{"compound": "aminated monoclinic HfO2(001), with 3.8 bridging NH2 and 3.8 bridging OH per nm²", "system": "etch step *Hf + *NH2 + HI(g) → *Hf-I + NH3(g) (HI turning NH2 into NH3), 1.06 nm² cell", "method": "ωB97M-V//r²SCAN+rVV10", "remark": "not checked against measurements; the surface is metastable, as it has a lower form", "ΔE (separated reactants → separated products) [eV]": -0.20, "minimum ΔE_rxn over the sites sampled (separated reactants → separated products) [eV]": -0.41, "reaction energy with products still adsorbed, relative to the separated reactants [eV]": -1.46}
{"compound": "reaction Ru(C6H6)(chd)* → Ru(cyclo[CH2CHCHCHCHCH])(C6H6)* + H* on Ru(0001) precovered with 10.1 H per nm²", "system": "1.59 nm² cell, chd: 1,3-cyclohexadiene", "method": "RPBE//rev-vdW-DF2", "remark": "the search may have missed a lower arrangement of the layer; any barrier to entering the layer is left out", "energy of the activated complex relative to the reactant in the gas phase [eV]": 1.37}
{"compound": "gaseous Zr(iPr)Cl3", "system": "name: trichloro(isopropyl)zirconium", "method": "B2GP-PLYP-D3(BJ)//ωB97X-D3(BJ)", "remark": "not checked against measurements", "VIE [eV]": 9.24, "adiabatic ionization energy [eV]": 8.46, "vertical electron affinity (VEA) [eV]": 0.51, "adiabatic electron affinity (AEA) [eV]": 1.09, "vertical detachment energy of the anion [eV]": 1.65}
{"compound": "cubic indium(III) oxide", "system": "Ge at an interstitial site, in the lowest form on its migration path", "method": "r²SCAN", "remark": "a rival form or path lies close; not checked against measurements", "lowest diagonal component of the elastic dipole tensor in its principal axes, for charge state +2 and a Fermi level at the valence band edge (positive if it swells the crystal) [eV]": 14.2, "elastic dipole tensor, middle principal component, q = +2, EF at VBM, positive if the defect expands the lattice [eV]": 14.2, "maximum principal elastic dipole, charge +2, EF − E_VBM = 0 (positive for expansion) [eV]": 25.0}
{"compound": "gas-phase ion-pair formation e⁻ + MoCl(OMe) → Mo(OMe)⁺ + Cl⁻ + e⁻", "method": "PBE0-D3(BJ)//ωB97X-D3(BJ)", "remark": "not checked against measurements", "thermochemical threshold Eth(0 K) [eV]": 7.93}
{"compound": "surface reaction CH3CO(ads) + O(ads) → CH2CO(ads) + OH(ads) on Ir(111)", "method": "rev-vdW-DF2", "remark": "not checked against measurements", "reaction energy for separately adsorbed reactants and products [eV]": 0.49}
{"compound": "gaseous dichlorosilane (SiH2Cl2)", "system": "Cl atom (bonded to Si; one of 2 alike), isolated molecule", "method": "PBEsol ΔSCF on r²SCAN+rVV10 geometries", "Cl 2p3/2 binding energy (referenced to the vacuum level, calibrated to one measured line) [eV]": 206.45, "Cl 2p3/2 binding energy minus that of Cl bonded to H in gaseous HCl [eV]": -0.94}
{"compound": "Ru at the Σ3 (112)[1-10] symmetric tilt grain boundary (coherent twin) in bcc Mo", "system": "substituting for Mo, 2.74 solute atoms per nm²", "method": "r²SCAN + Landauer transport", "remark": "this method missed its lab check on pure metals' clean boundaries; may not be converged", "segregation-induced change in GB specific resistance [fΩ m²]": 0.018, "RA product [fΩ m²]": 0.679, "average reflection probability R [%]": 44.9, "area-normalised Landauer conductance, G/A [×10¹⁵ S/m²]": 0.6611}
{"compound": "amorphous Al2O3 with 7.2×10¹⁴ OH/cm²", "system": "reaction O-H* + Ti(NMe2)4 → O-Ti(NMe2)3* + HNMe2 (Ti(NMe2)4 = tetrakis(dimethylamido)titanium), 1.11 nm² cell, gas at 10 Pa", "method": "transition-state theory on HSE06-D3(BJ)//r²SCAN+rVV10", "remark": "r2SCAN+rVV10 missed its lab check on sticking probabilities; one patch of a glass that a learned potential made; other bonds change too; the slab has a lower form", "Arrhenius activation energy for reaction from the adsorbed state (250 °C) [eV]": 0.27, "log10(k/s⁻¹) from the adsorbed state at 250 °C": 8.9, "log10 of the rate constant of the reverse reaction in s⁻¹ at 250 °C": 11.2, "log10 of the reactive uptake coefficient at 250 °C": -0.3}
{"compound": "single Sc atom on free-standing graphene with a three-atom vacancy", "method": "rev-vdW-DF2 on r²SCAN+rVV10 geometries", "remark": "not checked against measurements; leaving the opening costs more", "energy barrier for passing through the monolayer from the landing site [eV]": 0.12}
{"compound": "H-precovered 4H-SiC(000-1) surface with bilayer steps, bare only where the reaction needs open sites", "system": "reaction GeH4(g) → GeH3* + H* (dissociative adsorption) at two neighbouring atoms of a step's edge (bare Si and bare Si), 2.62 nm² cell", "method": "r²SCAN+rVV10", "remark": "this method missed its lab check on barriers; a barrierless path may exist; a spin crossing wasn't calculated; a structure isn't fully relaxed; its electronic state is in doubt", "activation barrier from the adsorbed state [eV]": 0.04, "ETS relative to separated reactants [eV]": -0.19, "energetic span of the reaction path (largest rise from any state to a later one) [eV]": 0.04}
{"compound": "the reaction AlH(CH3)2F* + TiF3* → Ti(CH3)F3* + AlH(CH3)F* on Al-terminated Al3Ti(110)", "method": "rev-vdW-DF2", "length of the breaking Al-C bond in the transition state [Å]": 2.12, "C-Ti separation at the saddle point for the nascent bond [Å]": 2.98, "magnitude of the imaginary vibrational wavenumber at the saddle point, slab kept rigid [cm-1]": 56, "q_ads(TS), net Bader charge [e]": -2.68, "ZPVE correction to the forward barrier height [eV]": -0.05}
{"compound": "amorphous indium gallium zinc oxide with an atomic ratio of In:Ga:Zn = 3:1:1", "system": "O atom (bonded to 3 In at 2.05 to 2.09 Å), defect-free, quenched sample 2", "method": "HSE06 on r²SCAN geometries", "remark": "such values missed their lab check; a learned potential made the glass", "¹⁷O quadrupole coupling constant (C_Q) [MHz]": 3.85}
{"compound": "alpha-quartz silicon dioxide", "system": "As atom occupying a Si lattice site complexed with H at an interstitial site, charge 0, atom: O with 1 H at 0.97 Å and 1 Si at 1.60 Å, 1.0 Å from the defect", "method": "HSE06 ΔSCF on r²SCAN geometries", "remark": "such values missed their lab check", "O 1s core-level shift relative to the perfect crystal [eV]": -0.64}
{"compound": "cubic boron arsenide", "space_group": "F-43m", "system": "Co atom occupying a B lattice site, net spin 2 μB at charge 0 and 3 μB at charge -1", "method": "HSE06", "remark": "such values missed their lab check", "FWHM at 0 K of the luminescence from electron capture by a centre of charge 0 [eV]": 0.11, "0 K emission peak width (FWHM) for capture of a VBM hole by the -1 charge state [eV]": 0.09}
{"compound": "bulk CuCl2", "space_group": "C2/m", "system": "etch reaction CuCl2(s) + 2 CH3OH(g) → Cu(OCH3)2(g) + 2 HCl(g)", "method": "HSE06-D3(BJ)//r²SCAN+rVV10", "remark": "only r2SCAN+rVV10 has a lab check's verdict", "overall reaction energy, normalized per atom removed [eV]": 3.70}
{"compound": "P63mc 4H-SiC with 1.56% substitution of C by As (7.6×10²⁰ cm⁻³)", "system": "periodic array of neutral dopants, site beside 4 Si (hexagonal), at the undoped r2SCAN lattice, site symmetry 3m, no spin-orbit coupling", "method": "r²SCAN", "remark": "the same calculation in HSE06 missed its lab check; another form is close in energy, and other methods may prefer it", "optical effective mass for E ∥ c (pure host, rigid bands, equal electron count) [m0]": 0.556, "m_opt,⊥c (undoped host, RBA, matched electron concentration) [m0]": 0.375}
{"compound": "gas-phase reaction SiH3I⁻ → SiH3 + I⁻", "method": "ωB97M-V//ωB97X-D3(BJ)", "remark": "not checked against measurements", "ΔE of dissociation at 0 K [eV]": 0.52}
{"compound": "a-GaZnO (Ga:Zn = 5:1)", "system": "O atom (neighbours Ga at 1.84 Å (which has 4 O), Ga at 1.87 Å (5 O), Ga at 1.96 Å (3 O); 2.93 Å from the defect) at an O vacancy holding one H (charge 0; as H on metal; the missing O was bonded to 3 Ga; nearest metals Ga at 1.8 Å, Ga at 2.0 Å, Ga at 2.1 Å, Ga at 3.2 Å and Ga at 3.4 Å)", "method": "r²SCAN", "remark": "a learned potential made the glass; it may ionize in a larger cell; this form is never the stable one in HSE06", "s contribution to the local spin moment in the PAW sphere [electrons]": 0.014, "np↑ − np↓ within the atomic PAW sphere [electrons]": 0.032}
{"compound": "oxygen vacancy in low-density amorphous InGaZnO4 (5.24 g/cm³)", "system": "168-atom sample no. 3, Fermi level at the conduction band minimum, against ½O2", "method": "HSE06", "remark": "a learned potential made the glass; not checked against measurements", "formation energy E^f[X^q] of the lowest-energy site, q = 0 [eV]": 2.16}
{"compound": "SrTiO3 crystallized in a perovskite lattice", "system": "(001) film at +1% biaxial strain, space group Ima2, pseudocubic axes a ≤ b, single domain at 0 K and fixed strain", "method": "LDA", "remark": "the same calculation in r2SCAN+rVV10 missed its lab check; the cell is polar, so this may be a frozen ferroelectric's response; its symmetry isn't settled; omits the quantum motion that keeps real SrTiO3 non-polar", "minimum principal static relative permittivity": 115, "second-largest eigenvalue of the total (electronic + ionic) dielectric tensor": 172, "static dielectric constant εs (largest principal component)": 494}
{"compound": "COOH* → CO* + OH* on Al/Co-terminated CoAl(110)", "method": "rev-vdW-DF2", "remark": "this method missed its lab check", "Ea from the adsorbed reactant [eV]": 0.48}
{"compound": "Zr–N bond cleavage in Zr(OH)3-NHZr(OH)3 (a cluster model of an oxidized zirconium nitride surface) by HCl in aqueous solution", "system": "3 further explicit waters, etchant at 1 mol/L, its parts already together, a path on which the metal first binds the new group", "method": "B3LYP-D4/C-PCM", "remark": "this method missed its lab check; rough, as its top isn't a saddle; the metal has fewer neighbors than in many solids, so may react far more easily than its film; the metal may hold too few waters; ωB97M-V's barriers on metals are below measured ones; forms with a further bridge, which can be much lower, were left out", "ΔG at 25 °C from the lower to the upper of the two points defining the ωB97M-V barrier [kJ/mol]": 53.4}
{"compound": "aluminum arsenide", "system": "Cu at an interstitial site, charge +1", "method": "PBEsol (partly with r²SCAN force constants) + T-matrix", "remark": "not checked against measurements; the defect's scattering is probably a little low; a weak resonance can come from the cell's size", "phonon frequency at the scattering resonance [THz]": 1.6}
{"compound": "2×1-reconstructed Si(100) with both atoms of each dimer terminated by one H apiece", "system": "reaction Si-H* + Si3H8 → Si-SiH3* + SiH3(SiH3), 1.18 nm² cell", "method": "r²SCAN+rVV10", "remark": "this method missed its lab check on barriers", "Ea from the adsorbed state [eV]": 2.16, "ETS relative to the separated reactants [eV]": 1.73}
{"compound": "a-InZnO (In:Zn = 1:5)", "system": "Zn atom (bonded to 4 O; 3.91 Å from the defect) at an O vacancy (charge +2; the missing O was bonded to 4 Zn; nearest metals Zn at 2.1 Å, Zn at 2.5 Å, Zn at 2.6 Å, Zn at 2.7 Å and Zn at 3.7 Å)", "method": "HSE06 on r²SCAN geometries", "remark": "such values missed their lab check; a learned potential made the glass; includes a lasting rearrangement of the glass", "⁶⁷Zn quadrupolar coupling constant C_Q [MHz]": -21.3}
{"compound": "monoclinic HZO", "space_group": "Pc", "system": "Pt atom occupying a Hf lattice site, net spin 0 μB at charge -2 and 1 μB at charge -3, in a metastable form at charge -3", "method": "HISS", "remark": "one charge is never the lowest (negative U); such values missed their lab check", "E_rel (q = -2, from the q = -3 geometry) [eV]": 1.64, "SHR in charge state -2, from the geometry of charge state -3": 32, "effective harmonic phonon energy of the q = -2 potential energy curve in the -2/-3 configuration coordinate diagram [meV]": 48, "E_rel (q = -3, from the q = -2 geometry) [eV]": 1.48, "SHR in charge state -3, from the geometry of charge state -2": 33, "effective harmonic phonon energy of the q = -3 potential energy curve in the -2/-3 configuration coordinate diagram [meV]": 40}
{"compound": "CaF2", "space_group": "Fm-3m", "system": "W on Ca's site", "method": "DD-RSH-CAM", "no-phonon line energy for electron trapping by the defect in charge state +3 [eV]": 7.55, "lattice reorganization energy λ (e⁻ capture, initial q = +3) [eV]": 3.15, "average phonon energy for electron capture in charge state +3 [meV]": 51, "Huang–Rhys factor (lower bound) for electron capture in the +3 charge state": 61.2, "classical CC-diagram barrier to nonradiative electron trapping by a defect of charge +3 [eV]": 1.54, "emission peak energy for radiative electron capture in charge state +3 [eV]": 4.40}
{"compound": "interstitial H at the coincidence interface of B20 CoSi(001) with two sheets of graphene", "system": "one solute atom per 0.77 nm², matched at 4:15 surface cells, rotated by 15°, graphene strained by 0.8% and -3%", "method": "r²SCAN+rVV10", "remark": "not checked against measurements; an idealized interface, with no sites tried inside the graphene; may not be fully relaxed; the host has moments that may be an artifact; the interface was relaxed in a higher electronic state", "EFS^seg, bulk CoSi interstitial site to CoSi fracture surface (negative if bound) [eV]": -1.29}
{"compound": "the gas-phase dissociation HNEtMe → NHEt + CH3", "system": "parent molecule: ethylmethylamine", "method": "ωB97M-V//ωB97X-D3(BJ)", "remark": "not checked against measurements", "bond dissociation energy at 0 K [eV]": 3.42}
{"compound": "bare MgO(100)", "method": "HSE06//r²SCAN+rVV10", "remark": "a thin slab's edges, which may be those of its other face", "valence band maximum relative to vacuum [eV]": -6.11, "absolute CBM position (vacuum level at 0) [eV]": -1.22}
{"compound": "fragmentation of a free ScBr molecule into Sc⁺ + Br⁻ by inelastic electron scattering", "method": "r²SCAN-D4//ωB97X-D3(BJ)", "remark": "not checked against measurements; a ground state's spin is unsure; an electronic state is unsure", "thermochemical threshold Eth(0 K) [eV]": 7.18}